Simulation summary

Q: What does DFT (PBEsol) give for the (11-20) surface of HfZr [P-6m2] (7.9 Å film)?
A: The surface energy is 1.93 J/m^2.